Simulation summary

With r2SCAN meta-GGA, we obtain for a Zn atom (bonded to 4 O at 1.92 to 2.06 Å) in amorphous InGaZnO4 of low density (5.24 g/cm³) (defect-free, quenched sample 4) (remark: such values missed their lab check; a learned potential made the glass) a quadrupole coupling C_Q of ⁶⁷Zn of 26.2 MHz and a field-gradient asymmetry η of 0.34.